{"formula": "bixbyite indium(III) oxide", "sg": "#206", "case": "Co_In, 6-fold O-coordinated In site, mean distance 2.18 Å, total magnetic moment 3 μB for q = +1 and 4 μB for q = 0, metastable configuration for q = +1", "xc": "HISS", "generalized coordinate change ΔQ, charge states +1/0 [amu^½ Å]": 2.61, "maximum atomic displacement between charge states +1 and 0 [Å]": 0.22}
{"formula": "amorphous Al2O3 bearing 7.2 fluorine atoms per square nanometer", "case": "C atom (bonded to O and 2 C; one of 2 alike) of intact adsorbed hexafluoroacetylacetone (enol), coverage = 0.90/nm2", "xc": "HSE06 ΔSCF on r²SCAN+rVV10 geometries", "remark": "its lab check passed, but had no case like this; one small patch, and a learned potential made the glass; the surface is metastable, as it has a lower form; less sure, as electrons probably drifted into a level that the hole pulls down", "EB(C 1s) (adsorbate-free surface E_vac = 0, calibrated to one experimental line) [eV]": 294.83}
{"formula": "gaseous B(OEt)2", "case": "name: diethoxoboron", "xc": "G0W0@ωB97X-D3(BJ)//ωB97X-D3(BJ)", "remark": "not checked against measurements", "binding energy of occupied level 7 counted down from the HOMO, degenerate levels counted once [eV]": 13.8, "binding energy of occupied level 8 counted down from the HOMO, degenerate levels counted once [eV]": 14.2, "binding energy of occupied level 9 counted down from the HOMO, degenerate levels counted once [eV]": 14.8, "binding energy of occupied level 10 counted down from the HOMO, degenerate levels counted once [eV]": 15.2, "binding energy of occupied level 11 counted down from the HOMO, degenerate levels counted once [eV]": 16.1, "binding energy of occupied level 12 counted down from the HOMO, degenerate levels counted once [eV]": 16.5}
{"formula": "Hf", "sg": "P63/mmc", "case": "F trapped at a vacancy, F next to 3 Hf", "xc": "r2SCAN", "smallest ħω of the three localized F modes in a rigid host lattice [meV]": 18, "F vibrational energy ħω (middle of three modes, frozen host lattice) [meV]": 39, "ħω_max of the three F modes (fixed host) [meV]": 46}
{"formula": "Ag at the (21-31) twin interface of hcp Ru", "case": "replacing Ru at the most open boundary site, coverage of one solute atom per 0.93 nm²", "xc": "r2SCAN", "remark": "this method missed its lab check", "solute binding energy relative to a substitutional site in bulk Ru, negative if bound [eV]": -0.86}
{"formula": "an extra Ti atom in fluorosilicate glass (SiOF) with 7% F", "case": "charge +1, Fermi level at mid-gap, mean over cells' lowest sites", "xc": "DD-PBE0 on r²SCAN geometries", "remark": "not checked against measurements; the glass is a bond-switching model", "solution energy relative to a free Ti atom [eV]": -3.23}
{"formula": "amorphous HfO2 surface carrying 6.7 × 10¹⁴ OH/cm²", "case": "band of the bend of OH bonded to two Hf (the highest in wavenumber of 4 such; one mode per cell) at the reacting site after the step O-H* + HfCl4 → O-HfCl3* + HCl, cell area 1.2 nm²", "xc": "PBEsol", "remark": "such values missed their lab check in r2SCAN+rVV10; one small patch, and a learned potential made the glass; the product may have lower forms", "harmonic vibrational wavenumber ν̃ [1/cm]": 867}
{"formula": "YAl3N4", "sg": "Cm", "case": "Au on Al's site, an ordered alloy, on the 2a site with 4 N neighbours at a mean 1.96 Å", "xc": "r2SCAN", "remark": "this charge state isn't settled", "net atomic charge of Au from Bader analysis, defect charge state 0 [e]": 0.29}